Computed values

| compound | system | theory | remark | energy relative to the start at s = 0.15 Å [meV per 4-atom cell] | energy relative to the start at s = 0.33 Å [meV per 4-atom cell] | energy relative to the start at s = 0.51 Å [meV per 4-atom cell] | energy relative to the start at s = 0.73 Å [meV per 4-atom cell] | energy relative to the start at s = 0.89 Å [meV per 4-atom cell] |
|---|---|---|---|---|---|---|---|---|
| monolayer SnSe in the SnS structure | at +4% strain along the armchair axis with the other axis held, uniform polarization reversal at fixed lattice, s is the path length over all atoms | r2SCAN+rVV10 | not checked against measurements | 24.4 | 99.3 | 132.4 | 105.5 | 95.6 |